First-principles data

crystal  symmetry  case  functional  remark  equilibrium activation energy of diffusion by Nb vacancies, from its most stable site (Nb-rich) [eV]  equilibrium activation energy of diffusion by Nb vacancies, from its most stable site (N-rich) [eV]
niobium subnitride  P3̄1m  Ca solute, rich limits set by the pure elements or spontaneous vacancies, ignoring other compounds  RPBE on r²SCAN geometries  the same calculation in r2SCAN missed its lab check  5.72  4.50